DFT results

| compound | symmetry | theory | net magnetic moment μ [μB/atom] |
|---|---|---|---|
| Au3NbTe4 | P-43m | r2SCAN meta-GGA | 0.0 |
| rhombohedral Sb2Te2S | R-3m | rev-vdW-DF2 | 0.0 |
| tetragonal aluminium thiophosphate | P-42c | rev-vdW-DF2 | 0.0 |
| trigonal BiNbSiO6 | P312 | r2SCAN+rVV10 | 0.0 |
| K3SbSe3S | Cc | r2SCAN+rVV10 | 0.0 |
| cubic WRe | Pm-3m | r2SCAN meta-GGA | 0.0 |
| monoclinic dilithium imide | P21/m | r2SCAN+D3 | 0.0 |
| rhombohedral magnesium metaniobate | R3 | r2SCAN meta-GGA | 0.0 |
| ScFeCoSi2 | I-4m2 | r2SCAN meta-GGA | 0.0 |
| trigonal zirconium(IV) selenide | P-3m1 | HSE06+D3 | 0.0 |
| tetragonal Li2Hg3 | P4/mbm | r2SCAN meta-GGA | 0.0 |
| SrMgPd | P-62m | r2SCAN meta-GGA | 0.0 |
| LiRh2As | Fm-3m | r2SCAN meta-GGA | 0.0 |
| TlLa2CuSe4 | Cmcm | r2SCAN+rVV10 | 0.0 |
| tetragonal MgCuGe | P4/nmm | DFT (PBEsol) | 0.0 |
| β-copper tetraiodomercurate | - | r2SCAN+rVV10 | 0.0 |